Relaxed structures from a DFT study of these cases:
- Pt on Si's site with added H near the interface of SiO2 on Si0.75Ge0.25(001) strained to Si
- Pt on Si's site near the interface of SiO2 on Si0.75Ge0.25(001) strained to Si

They can include metastable forms and reference structures, such as a clean host or a free molecule. Learned potentials proposed many of the starting structures, and made any amorphous part.

A periodic cell (Ge20H6O69PtSi112, charge -3, net moment 1 μB), relaxed in r2SCAN:
208
Lattice="10.8886 0 0 0 10.8886 0 0.5327 0.1803 30.2467" pbc="T T T"
O 2.814 8.215 0.11
O 8.332 2.722 0.216
Si 1.661 7.128 0.602
Si 3.931 9.328 0.638
Si 1.299 1.317 0.731
Si 4.397 4.125 0.662
Si 7.257 1.59 0.775
Si 7.463 7.405 0.779
Si 9.143 9.119 0.755
Si 9.435 3.785 0.852
Si 2.806 5.433 1.841
Si 5.575 8.226 1.938
Si 2.832 0.052 1.966
Si 8.327 5.535 1.96
Si 0.091 8.225 1.959
Si 5.69 2.79 2.057
Si 8.291 10.862 2.09
Si 0.039 2.617 2.181
Si 4.213 1.426 3.317
Si 1.502 4.08 3.31
Si 4.195 6.803 3.253
Si 1.474 9.565 3.337
Si 7.011 4.17 3.397
Si 9.697 6.83 3.363
Si 6.855 9.564 3.404
Si 9.598 1.296 3.524
Si 2.866 8.187 4.642
Si 2.877 2.778 4.693
Ge 0.129 5.426 4.74
Ge 5.528 5.463 4.731
Si 8.3 8.202 4.684
Ge 5.503 0.036 4.775
Si 8.304 2.778 4.775
Ge 0.12 10.832 4.83
Ge 1.521 1.413 6.138
Si 4.187 4.092 6.149
Ge 1.528 6.848 6.119
Ge 6.952 6.859 6.13
Si 4.149 9.514 6.13
Ge 6.923 1.427 6.17
Si 9.655 4.083 6.171
Si 9.603 9.485 6.177
Si 5.537 2.771 7.546
Si 11.013 2.751 7.533
Si 8.295 5.442 7.516
Si 2.862 5.457 7.525
Si 5.542 8.208 7.504
Si 10.992 8.164 7.522
Si 2.842 10.886 7.521
Si 8.289 10.897 7.527
Si 4.178 1.393 8.874
Si 9.631 1.403 8.88
Si 1.513 4.079 8.885
Si 6.934 4.098 8.9
Si 4.202 6.847 8.879
Si 9.642 6.803 8.88
Si 1.472 9.532 8.875
Si 6.908 9.548 8.878
Si 2.854 8.208 10.248
Si 8.275 8.18 10.212
Si 2.875 2.749 10.282
Si 8.301 2.763 10.281
Ge 11.004 5.407 10.266
Ge 5.548 5.46 10.286
Ge 5.522 10.919 10.274
Ge 10.982 10.902 10.259
Si 9.606 9.506 11.597
Ge 1.52 1.381 11.692
Ge 6.899 1.428 11.708
Si 4.203 4.085 11.716
Si 9.631 4.094 11.709
Ge 1.501 6.83 11.652
Ge 6.977 6.822 11.696
Si 4.153 9.572 11.683
Si 10.839 8.07 12.943
Si 5.552 8.237 12.996
Si 8.227 10.814 12.987
Si 11.02 2.743 13.058
Si 2.86 5.443 13.086
Si 8.425 5.549 13.12
Si 2.832 10.888 13.147
Si 5.564 2.814 13.174
Si 1.358 9.361 14.249
Si 9.616 1.276 14.261
Si 4.251 6.886 14.375
Si 6.898 9.496 14.448
Si 4.188 1.431 14.523
Si 1.492 4.089 14.471
Si 7.053 4.189 14.469
Pt 9.741 6.807 14.527
Si 10.885 10.683 15.568
Si 8.387 2.651 15.708
Si 2.727 8.109 15.688
Ge 5.785 5.733 15.827
Si 8.319 8.147 15.774
Si 3.025 2.976 15.932
Ge 5.562 10.905 15.893
Ge 11.004 5.363 15.999
O 1.111 0.757 16.316
Si 7.303 1.148 17.14
Si 10.104 3.478 17.083
Si 4.227 4.602 17.077
Si 3.914 9.579 17.053
Si 9.376 9.716 17.079
Si 1.815 6.498 17.175
Si 0.857 1.885 17.443
O 2.349 2.545 17.428
Ge 6.925 7.213 17.489
O 3.102 5.62 17.728
O 8.381 10.912 17.673
H 3.023 10.495 17.82
O 5.033 3.943 18.343
O 9.999 8.969 18.431
O 6.827 1.991 18.473
H 9.655 3.716 18.476
O 1.144 7.21 18.502
Si 5.293 8.538 18.584
O 0.469 1.099 18.82
Si 6.342 3.399 19.093
O 7.556 4.479 19.162
O 9.594 6.41 19.201
Si 10.637 7.668 19.157
Si 7.998 6.049 19.347
O 5.886 9.841 19.447
O 4.688 7.551 19.779
Si 10.971 1.194 20.366
O 5.865 3.119 20.611
O 9.368 1.139 20.696
O 11.018 8.125 20.681
O 0.675 2.581 20.931
Si 5.633 10.404 20.935
O 4.654 0.797 21.035
O 7.744 6.344 20.964
O 0.724 10.761 21.07
O 3.271 2.98 21.249
Si 4.546 7.688 21.377
Si 4.735 2.356 21.457
O 7.048 10.882 21.54
O 1.596 4.964 21.642
Si 10.929 9.409 21.644
Si 8.601 0.247 21.818
Si 1.792 3.342 21.797
O 3.026 7.292 21.783
O 4.936 9.211 21.803
O 9.353 9.706 21.919
O 5.509 6.682 22.199
Si 7.013 6.131 22.386
Si 2.33 6.067 22.568
O 6.996 4.574 22.87
O 5.221 2.544 23
O 0.78 9.113 23.047
O 8.718 1 23.242
O 1.548 2.834 23.313
O 3.484 5.24 23.351
O 7.688 6.984 23.6
O 1.334 6.642 23.7
Si 6.215 3.52 23.828
H 2.004 3.26 24.046
Si 0.657 8.015 24.214
O 10.011 7.702 24.515
Si 8.102 1.228 24.707
O 7.218 2.584 24.683
O 5.353 4.376 24.902
Si 3.935 5.135 24.889
Si 8.555 7.216 24.943
O 7.205 10.819 25.138
O 4.064 6.6 25.546
O 1.347 8.565 25.55
O 2.76 4.236 25.56
O 9.349 1.455 25.712
O 8.669 5.813 25.758
O 7.955 8.385 25.903
O 5.444 8.857 25.947
H 2.812 10.568 26.033
Si 6.89 9.584 26.155
O 0.765 2.721 26.381
Si 4.56 7.68 26.652
Si 2.14 9.427 26.666
Si 10.164 2.249 26.857
Si 2.04 3.594 26.86
O 9.347 3.614 27.193
Si 8.961 5.193 27.231
O 3.263 8.412 27.287
O 3.121 2.636 27.573
O 6.931 10.219 27.646
O 5.286 4.176 27.65
O 5.428 6.85 27.744
O 1.63 4.807 27.828
O 1.101 9.984 27.768
O 10.19 6.037 27.893
O 5.371 1.467 27.961
O 10.353 1.199 28.073
O 7.606 5.355 28.085
Si 4.573 2.841 28.261
Si 6.022 5.46 28.35
Si 6.154 0.26 28.734
Si 0.574 5.559 28.8
Si 11.037 10.796 28.805
O 9.933 9.781 29.411
O 1.375 6.77 29.5
O 5.101 10.214 29.528
H 7.69 7.34 29.593
O 7.219 0.976 29.697
O 4.429 3.138 29.838
O 10.894 4.484 29.844
O 5.744 5.388 29.941
H 2.347 2.471 30.01
O 1 0.401 30.069

A periodic cell (Ge20H6O69PtSi112, charge -2), relaxed in r2SCAN:
208
Lattice="10.8886 0 0 0 10.8886 0 0.5327 0.1803 30.2467" pbc="T T T"
O 2.815 8.199 0.13
O 8.331 2.707 0.226
Si 4.399 4.121 0.638
Si 1.656 7.107 0.587
Si 3.937 9.319 0.62
Si 1.282 1.292 0.709
Si 7.453 7.385 0.749
Si 9.145 9.109 0.735
Si 7.252 1.569 0.757
Si 9.439 3.782 0.826
Si 2.808 5.421 1.841
Si 5.58 8.208 1.935
Si 2.828 0.043 1.957
Si 5.685 2.776 2.045
Si 8.32 5.527 1.952
Si 0.096 8.211 1.953
Si 8.293 10.854 2.086
Si 0.044 2.617 2.172
Si 4.214 1.409 3.315
Si 1.497 4.079 3.316
Si 4.202 6.782 3.255
Si 1.47 9.56 3.334
Si 7 4.158 3.392
Si 9.698 6.812 3.358
Si 6.852 9.557 3.401
Si 9.611 1.285 3.515
Si 2.867 8.178 4.65
Si 2.875 2.766 4.702
Ge 5.534 5.453 4.742
Si 8.296 8.185 4.695
Ge 5.508 0.03 4.782
Si 8.309 2.763 4.777
Ge 0.136 5.428 4.752
Ge 0.126 10.827 4.835
Ge 1.522 1.404 6.148
Ge 1.537 6.84 6.133
Ge 6.944 6.849 6.145
Si 4.152 9.509 6.134
Ge 6.93 1.414 6.175
Si 4.189 4.081 6.153
Si 9.657 4.079 6.168
Si 9.614 9.467 6.174
Si 11.016 2.752 7.537
Si 2.873 5.45 7.543
Si 8.296 5.437 7.527
Si 5.534 8.201 7.527
Si 11.004 8.158 7.537
Si 2.847 10.88 7.533
Si 8.295 10.872 7.524
Si 5.543 2.761 7.552
Si 4.183 1.387 8.886
Si 9.636 1.382 8.857
Si 1.513 4.079 8.899
Si 6.931 4.093 8.908
Si 4.201 6.837 8.919
Si 9.648 6.795 8.89
Si 1.484 9.524 8.893
Si 6.91 9.541 8.89
Si 8.293 2.718 10.247
Si 8.283 8.174 10.222
Si 2.88 2.75 10.29
Ge 11 5.398 10.285
Ge 5.57 5.46 10.318
Si 2.841 8.194 10.295
Ge 5.525 10.912 10.286
Ge 10.999 10.913 10.252
Si 9.6 9.544 11.578
Ge 1.544 1.368 11.699
Ge 6.888 1.435 11.713
Si 9.635 4.006 11.663
Si 4.194 4.094 11.73
Ge 1.446 6.84 11.705
Ge 7.037 6.796 11.73
Si 4.183 9.552 11.707
Si 10.779 8.142 12.979
Si 5.601 8.218 13.021
Si 8.228 10.833 12.984
Si 11.03 2.714 13.06
Si 8.499 5.432 13.097
Si 2.842 5.452 13.102
Si 5.558 2.822 13.183
Si 2.859 10.883 13.157
Si 9.613 1.274 14.279
Si 1.339 9.409 14.261
Si 4.252 6.892 14.378
Si 4.191 1.437 14.538
Si 1.456 4.1 14.477
Si 7.06 4.183 14.473
Pt 9.668 6.828 14.514
Si 6.955 9.496 14.462
Si 10.892 10.717 15.62
Si 8.374 2.646 15.714
Si 2.712 8.132 15.664
Ge 5.802 5.754 15.831
Si 3.025 3.003 15.947
Si 8.456 8.262 15.856
Ge 5.577 10.893 15.9
Ge 10.895 5.348 15.985
O 1.141 0.825 16.289
Si 3.912 9.574 17.046
Si 10.08 3.457 17.113
Si 4.202 4.659 17.08
Si 1.736 6.548 17.131
Si 7.273 1.187 17.165
Si 9.389 9.838 17.2
O 2.357 2.587 17.45
Si 0.876 1.906 17.462
Ge 6.98 7.24 17.465
O 3.022 5.656 17.659
O 8.38 0.133 17.776
H 3.036 10.499 17.819
O 6.73 2.064 18.441
O 4.976 4.058 18.393
H 9.622 3.709 18.5
O 1.106 7.286 18.46
O 9.982 9.059 18.547
Si 5.315 8.54 18.561
O 0.498 1.079 18.816
Si 6.292 3.467 19.101
O 7.533 4.517 19.16
O 9.595 6.452 19.206
Si 10.63 7.717 19.193
Si 8 6.08 19.353
O 5.886 9.852 19.42
O 4.728 7.535 19.75
Si 10.985 1.182 20.363
O 5.844 3.157 20.62
O 9.382 1.12 20.683
O 11.053 8.119 20.72
O 0.67 2.583 20.911
Si 5.644 10.402 20.916
O 4.68 0.804 21.027
O 7.755 6.363 20.97
O 0.747 10.763 21.084
O 3.261 2.96 21.266
Si 4.557 7.679 21.347
Si 4.735 2.36 21.463
O 7.067 10.852 21.52
O 1.598 4.962 21.62
O 3.034 7.283 21.742
Si 10.956 9.415 21.672
Si 8.613 0.237 21.81
Si 1.78 3.341 21.79
O 4.938 9.205 21.77
O 9.38 9.707 21.944
O 5.507 6.675 22.185
Si 7.012 6.133 22.384
Si 2.338 6.066 22.539
O 7.006 4.576 22.869
O 5.229 2.541 23.005
O 0.803 9.13 23.081
O 8.707 1.015 23.225
O 1.509 2.848 23.307
O 3.488 5.238 23.331
O 7.668 6.989 23.605
O 1.353 6.644 23.681
Si 6.222 3.523 23.825
H 1.983 3.264 24.034
Si 0.664 8 24.215
O 10.015 7.673 24.488
Si 8.1 1.23 24.693
O 7.22 2.589 24.691
O 5.357 4.384 24.896
Si 3.934 5.134 24.867
Si 8.557 7.211 24.932
O 7.206 10.817 25.125
O 2.764 4.227 25.543
O 4.051 6.596 25.538
O 1.326 8.515 25.582
O 9.349 1.444 25.702
O 8.663 5.807 25.752
O 7.975 8.386 25.899
O 5.455 8.844 25.927
H 2.778 10.549 26.005
Si 6.899 9.577 26.132
O 0.766 2.711 26.372
Si 4.564 7.674 26.633
Si 2.134 9.406 26.66
Si 10.164 2.239 26.841
Si 2.042 3.586 26.837
O 9.351 3.604 27.192
Si 8.959 5.182 27.217
O 3.279 8.417 27.286
O 3.118 2.629 27.563
O 5.289 4.164 27.644
O 6.931 10.207 27.63
O 5.432 6.842 27.729
O 1.636 4.8 27.81
O 1.112 9.966 27.784
O 10.184 6.029 27.888
O 5.367 1.458 27.96
O 10.355 1.187 28.064
O 7.61 5.342 28.086
Si 4.568 2.832 28.247
Si 6.024 5.452 28.329
Si 6.155 0.246 28.712
Si 0.575 5.547 28.774
Si 11.025 10.778 28.791
O 9.914 9.76 29.394
O 1.369 6.757 29.49
O 5.107 10.199 29.516
H 7.698 7.344 29.558
O 7.223 0.952 29.686
O 4.417 3.132 29.829
O 10.903 4.47 29.826
O 5.742 5.387 29.927
H 2.338 2.419 29.966
O 0.954 0.371 30.09

A periodic cell (Ge20H6O69PtSi112, charge -1, net moment 1 μB), relaxed in r2SCAN:
208
Lattice="10.8886 0 0 0 10.8886 0 0.5327 0.1803 30.2467" pbc="T T T"
O 2.806 8.211 0.136
O 8.322 2.721 0.232
Si 4.388 4.128 0.632
Si 1.646 7.117 0.582
Si 3.93 9.331 0.617
Si 1.272 1.3 0.704
Si 7.442 7.396 0.749
Si 9.135 9.119 0.735
Si 7.243 1.579 0.752
Si 9.432 3.795 0.825
Si 2.798 5.431 1.838
Si 5.57 8.219 1.935
Si 2.821 0.057 1.955
Si 5.675 2.785 2.042
Si 8.311 5.541 1.954
Si 0.087 8.22 1.952
Si 8.283 10.866 2.085
Si 10.925 2.628 2.17
Si 4.205 1.422 3.314
Si 1.487 4.093 3.314
Si 4.192 6.792 3.252
Si 1.46 9.572 3.33
Si 6.989 4.169 3.387
Si 9.689 6.827 3.361
Si 6.842 9.57 3.399
Si 9.602 1.296 3.512
Si 2.856 8.191 4.646
Si 2.865 2.78 4.701
Ge 5.524 5.464 4.737
Si 8.286 8.205 4.7
Ge 5.498 0.043 4.78
Si 8.299 2.776 4.773
Ge 0.126 5.439 4.751
Ge 0.116 10.839 4.832
Ge 1.509 1.417 6.143
Ge 1.522 6.856 6.127
Ge 6.932 6.862 6.139
Si 4.14 9.523 6.129
Ge 6.916 1.432 6.171
Si 4.179 4.097 6.151
Si 9.645 4.091 6.168
Si 9.599 9.494 6.181
Si 11.005 2.761 7.537
Si 2.859 5.466 7.537
Si 8.284 5.451 7.522
Si 5.525 8.217 7.518
Si 10.991 8.176 7.532
Si 2.836 10.897 7.527
Si 8.281 10.905 7.535
Si 5.531 2.776 7.551
Si 4.172 1.4 8.883
Si 9.623 1.413 8.884
Si 1.506 4.086 8.892
Si 6.921 4.108 8.906
Si 9.637 6.81 8.882
Si 4.188 6.854 8.906
Si 1.468 9.545 8.884
Si 6.896 9.558 8.883
Si 8.269 8.187 10.209
Si 2.87 2.759 10.29
Si 8.283 2.765 10.28
Ge 10.995 5.415 10.269
Ge 5.545 5.467 10.304
Si 2.833 8.22 10.275
Ge 5.515 10.927 10.282
Ge 10.988 10.927 10.259
Si 9.586 9.545 11.572
Ge 1.52 1.393 11.705
Ge 6.88 1.445 11.713
Si 4.186 4.1 11.728
Si 9.631 4.081 11.696
Ge 1.465 6.836 11.676
Ge 6.985 6.829 11.703
Si 4.156 9.577 11.694
Si 10.799 8.132 12.946
Si 5.556 8.233 13.005
Si 8.227 10.842 12.98
Si 11.01 2.748 13.068
Si 2.845 5.465 13.102
Si 8.421 5.518 13.115
Si 5.549 2.827 13.182
Si 2.832 10.893 13.153
Si 9.613 1.285 14.277
Si 1.352 9.379 14.268
Si 4.25 6.892 14.388
Si 6.943 9.482 14.425
Si 4.178 1.436 14.535
Si 1.449 4.128 14.474
Si 7.044 4.184 14.489
Pt 9.792 6.763 14.534
Si 10.908 10.717 15.59
Si 8.378 2.645 15.724
Si 2.724 8.116 15.696
Ge 5.79 5.744 15.839
Si 8.411 8.16 15.784
Ge 5.58 10.889 15.894
Si 3.013 3.004 15.96
Ge 10.954 5.351 16.11
O 1.146 0.802 16.298
Si 10.078 3.434 17.142
Si 4.231 4.622 17.1
Si 3.934 9.57 17.055
Si 9.431 9.743 17.124
Si 7.298 1.141 17.155
Si 1.812 6.532 17.213
Si 0.874 1.88 17.473
O 2.346 2.579 17.453
Ge 6.987 7.2 17.475
O 3.092 5.636 17.729
O 8.378 10.9 17.672
H 3.066 10.5 17.83
O 5.037 3.956 18.352
O 6.818 1.993 18.47
H 9.636 3.661 18.536
O 1.165 7.252 18.536
O 10.013 8.98 18.471
Si 5.341 8.541 18.57
O 0.485 1.051 18.815
Si 6.345 3.402 19.106
O 7.565 4.479 19.147
O 9.622 6.409 19.2
Si 10.652 7.679 19.208
Si 8.029 6.037 19.361
O 5.907 9.853 19.418
O 4.759 7.526 19.743
Si 10.991 1.175 20.372
O 5.877 3.123 20.618
O 9.387 1.122 20.685
O 11.018 8.122 20.73
O 0.697 2.576 20.891
Si 5.649 10.403 20.919
O 4.676 0.797 21.021
O 7.767 6.335 20.963
O 0.747 10.752 21.085
O 3.285 2.974 21.24
Si 4.569 7.67 21.344
Si 4.746 2.352 21.463
O 7.067 10.864 21.521
O 1.604 4.957 21.619
O 3.045 7.27 21.72
Si 10.945 9.416 21.69
Si 8.611 0.251 21.822
Si 1.802 3.337 21.779
O 4.944 9.198 21.759
O 9.372 9.718 21.959
O 5.524 6.67 22.176
Si 7.024 6.12 22.387
Si 2.348 6.062 22.536
O 7.007 4.565 22.87
O 5.232 2.536 23.004
O 0.798 9.127 23.09
O 8.704 1.036 23.227
O 1.541 2.823 23.288
O 3.5 5.239 23.327
O 7.687 6.984 23.594
O 1.367 6.648 23.674
Si 6.22 3.519 23.834
H 1.992 3.245 24.026
Si 0.67 7.994 24.225
O 10.026 7.652 24.501
Si 8.098 1.233 24.701
O 7.214 2.589 24.705
O 5.354 4.383 24.898
Si 3.933 5.136 24.869
Si 8.56 7.205 24.935
O 7.208 10.815 25.119
O 2.757 4.232 25.537
O 4.05 6.597 25.54
O 1.334 8.514 25.587
O 9.347 1.441 25.71
O 8.647 5.801 25.756
O 7.976 8.386 25.891
O 5.456 8.844 25.923
H 2.775 10.556 26.015
Si 6.898 9.576 26.128
O 0.761 2.717 26.369
Si 4.565 7.677 26.633
Si 2.136 9.409 26.668
Si 10.163 2.241 26.845
Si 2.037 3.592 26.833
O 9.348 3.604 27.199
Si 8.952 5.181 27.221
O 3.284 8.421 27.292
O 3.113 2.635 27.561
O 5.284 4.17 27.647
O 6.928 10.211 27.626
O 5.436 6.847 27.729
O 1.631 4.805 27.81
O 1.112 9.961 27.795
O 10.178 6.033 27.885
O 5.363 1.464 27.961
O 10.361 1.192 28.07
O 7.609 5.34 28.099
Si 4.562 2.838 28.245
Si 6.021 5.457 28.33
Si 6.153 0.251 28.706
Si 0.57 5.554 28.769
Si 11.024 10.78 28.793
O 9.907 9.766 29.397
O 1.363 6.766 29.488
O 5.105 10.206 29.517
H 7.688 7.35 29.559
O 7.218 0.957 29.685
O 4.409 3.136 29.83
O 10.899 4.483 29.831
O 5.733 5.396 29.929
H 2.323 2.426 29.958
O 0.945 0.368 30.101

A periodic cell (Ge20H6O69PtSi112), relaxed in r2SCAN:
208
Lattice="10.8886 0 0 0 10.8886 0 0.5327 0.1803 30.2467" pbc="T T T"
O 2.806 8.214 0.141
O 8.322 2.727 0.237
Si 4.389 4.129 0.628
Si 1.646 7.119 0.578
Si 3.93 9.334 0.616
Si 1.272 1.3 0.701
Si 7.244 1.583 0.748
Si 7.441 7.397 0.748
Si 9.133 9.12 0.734
Si 9.434 3.8 0.824
Si 2.799 5.433 1.834
Si 5.571 8.221 1.934
Si 2.82 0.059 1.955
Si 5.675 2.788 2.039
Si 8.312 5.545 1.955
Si 0.086 8.222 1.95
Si 8.283 10.868 2.082
Si 0.038 2.63 2.168
Si 4.191 6.794 3.247
Si 4.205 1.425 3.311
Si 1.489 4.095 3.309
Si 1.459 9.573 3.326
Si 6.99 4.172 3.383
Si 9.689 6.831 3.363
Si 6.841 9.574 3.395
Si 9.602 1.299 3.507
Si 2.857 8.193 4.639
Si 2.867 2.783 4.697
Ge 0.127 5.437 4.747
Ge 5.524 5.467 4.73
Si 8.286 8.213 4.699
Ge 5.497 0.046 4.776
Si 8.3 2.779 4.767
Ge 0.115 10.841 4.826
Ge 1.509 1.417 6.134
Si 4.183 4.1 6.144
Ge 1.523 6.858 6.12
Ge 6.932 6.864 6.131
Si 4.138 9.526 6.122
Ge 6.915 1.438 6.163
Si 9.648 4.088 6.165
Si 9.596 9.506 6.181
Si 5.532 2.778 7.547
Si 11.007 2.755 7.535
Si 2.862 5.467 7.527
Si 8.285 5.453 7.511
Si 5.525 8.22 7.507
Si 10.991 8.18 7.52
Si 2.836 10.9 7.521
Si 8.278 10.922 7.535
Si 4.171 1.402 8.877
Si 9.624 1.42 8.898
Si 1.516 4.078 8.878
Si 6.927 4.111 8.898
Si 9.637 6.814 8.865
Si 4.191 6.858 8.893
Si 1.465 9.547 8.873
Si 6.888 9.569 8.87
Ge 11.006 5.417 10.237
Si 8.264 8.196 10.181
Si 2.873 2.755 10.289
Si 8.283 2.784 10.293
Ge 5.54 5.461 10.288
Si 2.836 8.226 10.256
Ge 5.511 10.934 10.28
Ge 10.985 10.915 10.262
Ge 1.491 6.814 11.645
Si 9.572 9.529 11.571
Ge 1.508 1.394 11.699
Ge 6.886 1.444 11.711
Si 4.194 4.099 11.722
Si 9.659 4.112 11.693
Ge 6.96 6.862 11.668
Si 4.145 9.578 11.684
Si 10.795 8.069 12.902
Si 5.537 8.24 13.001
Si 8.226 10.837 12.984
Si 11.009 2.754 13.07
Si 2.857 5.461 13.099
Si 8.417 5.587 13.07
Si 2.805 10.874 13.141
Si 5.565 2.837 13.176
Si 9.61 1.291 14.272
Si 1.331 9.336 14.279
Si 4.252 6.888 14.392
Si 6.926 9.48 14.418
Si 4.173 1.43 14.531
Si 1.462 4.125 14.466
Si 7.064 4.215 14.508
Pt 9.8 6.734 14.555
Si 10.897 10.713 15.579
Si 8.387 2.652 15.732
Si 2.74 8.114 15.714
Si 8.347 8.118 15.785
Ge 5.784 5.748 15.855
Ge 5.576 10.893 15.897
Si 3.013 2.995 15.968
Ge 11.006 5.352 16.136
O 1.131 0.791 16.298
Si 4.243 4.598 17.113
Si 3.936 9.583 17.066
Si 9.438 9.707 17.103
Si 7.306 1.131 17.155
Si 10.085 3.443 17.151
Si 1.851 6.536 17.246
Si 0.87 1.869 17.479
O 2.346 2.561 17.453
Ge 6.967 7.187 17.513
O 8.37 10.856 17.628
O 3.116 5.619 17.75
H 3.057 10.514 17.826
O 5.063 3.916 18.339
O 10.024 8.947 18.438
O 6.853 1.971 18.483
H 9.649 3.679 18.542
O 1.178 7.234 18.558
Si 5.332 8.555 18.595
O 0.457 1.044 18.809
Si 6.365 3.378 19.119
O 7.577 4.465 19.143
O 9.628 6.396 19.198
Si 10.658 7.666 19.219
Si 8.039 6.019 19.384
O 5.903 9.865 19.427
O 4.744 7.535 19.749
Si 10.99 1.18 20.378
O 5.89 3.107 20.624
O 9.388 1.135 20.695
O 11.009 8.132 20.728
O 0.714 2.583 20.865
Si 5.65 10.409 20.938
O 4.67 0.797 21.032
O 7.774 6.32 20.974
O 0.749 10.755 21.082
O 3.295 2.989 21.228
Si 4.566 7.671 21.359
Si 4.746 2.353 21.475
O 7.071 10.874 21.522
O 1.607 4.964 21.614
O 3.041 7.276 21.731
Si 10.946 9.424 21.699
Si 8.613 0.263 21.836
Si 1.809 3.345 21.771
O 4.953 9.196 21.769
O 9.373 9.729 21.962
O 5.526 6.661 22.167
Si 7.024 6.114 22.402
Si 2.343 6.065 22.545
O 7.006 4.559 22.877
O 5.227 2.54 23.013
O 0.804 9.127 23.089
O 8.703 1.046 23.239
O 1.543 2.817 23.272
O 3.496 5.243 23.331
O 7.682 6.985 23.6
O 1.355 6.647 23.676
Si 6.216 3.519 23.848
H 1.984 3.233 24.02
Si 0.666 7.997 24.23
O 10.018 7.67 24.496
Si 8.093 1.233 24.716
O 7.206 2.587 24.719
O 5.351 4.39 24.904
Si 3.926 5.137 24.876
Si 8.56 7.208 24.941
O 7.205 10.811 25.12
O 2.751 4.227 25.535
O 4.039 6.598 25.546
O 1.332 8.516 25.59
O 9.34 1.44 25.724
O 8.655 5.802 25.755
O 7.969 8.383 25.9
O 5.45 8.844 25.924
H 2.772 10.561 26.016
Si 6.893 9.574 26.132
O 0.756 2.716 26.372
Si 4.558 7.68 26.637
Si 2.134 9.413 26.67
Si 2.033 3.59 26.834
Si 10.16 2.244 26.854
O 9.346 3.607 27.208
Si 8.951 5.184 27.223
O 3.28 8.427 27.298
O 3.109 2.636 27.565
O 5.28 4.173 27.65
O 6.924 10.211 27.629
O 5.428 6.851 27.735
O 1.63 4.806 27.81
O 1.109 9.966 27.797
O 10.175 6.037 27.892
O 5.362 1.467 27.963
O 10.359 1.199 28.083
O 7.605 5.349 28.097
Si 4.559 2.84 28.245
Si 6.018 5.461 28.329
Si 6.152 0.255 28.705
Si 0.571 5.558 28.767
Si 11.022 10.782 28.796
O 9.904 9.767 29.399
O 1.364 6.769 29.488
O 5.105 10.213 29.523
H 7.688 7.347 29.559
O 7.22 0.959 29.686
O 4.406 3.136 29.833
O 10.905 4.49 29.838
O 5.734 5.397 29.931
H 2.321 2.425 29.954
O 0.942 0.363 30.11
